The (100) facet of triclinic Na2BSO4F3 (P-1, #2) was studied in r2SCAN meta-GGA, where its γ_surf equals 0.21 J/m^2.